Task: estimate the DFT-r2SCAN result for As10Ba3Co2Fe8K2 [C2/m, #12].
Answer: volume 21.2 Å3/atom

Q: What does DFT-r2SCAN give for Ca2PY [Pnma, #62] (no spin)?
A: The volume is 29.3 Å3/atom.

Q: What does DFT-r2SCAN give for B2Mg3N4 [Pmm2, #25]?
A: The volume is 9.4 Å3/atom.

Task: estimate the r2SCAN+rVV10 result for Ag2Hg2GeO5 [C2].
Answer: volume 15.1 Å3/atom